* In4GaAs2Sb3 (R3m), (11-20) surface, 4.5 Å film: GGA-PBE surface energy 0.27 J/m²
* Ir<sub>2</sub>ZnSi<sub>2</sub> (P-3m1), (0001) face, 16.5 Å thick film: WC (remark: doubtful: it includes the strain energy of another functional's geometry) surface energy 1.45 J/m²
* TaW<sub>3</sub> (Fm-3m), (110) face, 6.7 Å thick film: GGA-PBEsol surface energy 3.55 J/m²
* CsZrBr<sub>3</sub> (P6<sub>3</sub>/mmc), (10-10) face, 20.7 Å thick film: GGA-PBEsol surface energy 0.10 J/m²
* WMo (Cmme), (110) surface, 6.4 Å film: PET-OMat-S (machine-learned potential) surface energy 3.23 J/m²
* alpha-arsenic, (11-20) face, 9.5 Å thick film: PET-OMAD-S (machine-learned potential) surface energy 0.68 J/m²
* theta-Al<sub>2</sub>Cu, (101) face, 5.6 Å thick film: GGA-PBE (remark: doubtful: it includes the strain energy of another functional's geometry) surface energy 1.09 J/m²
* Cu2As (P4/nmm), (100) surface, 9.6 Å film: DFT-LDA (remark: doubtful: it includes the strain energy of another functional's geometry) surface energy 1.09 J/m²
* Heusler MnNi<sub>2</sub>Sn, (110) face, 6.3 Å thick film: GGA-PBEsol surface energy 1.51 J/m²
* NiCuAl (F-43m), (110) face, 5.9 Å thick film: DFT-LDA (remark: doubtful: it includes the strain energy of another functional's geometry) surface energy 1.55 J/m²
* YSc<sub>4</sub>N<sub>5</sub> (C2/m), (100) face, 18.8 Å thick film: GGA-PBE surface energy 2.78 J/m²
* Pb<sub>3</sub>Sn<sub>2</sub>S<sub>4</sub>Se (R3m), (11-20) face, 8.5 Å thick film: GGA-PBE surface energy 0.18 J/m²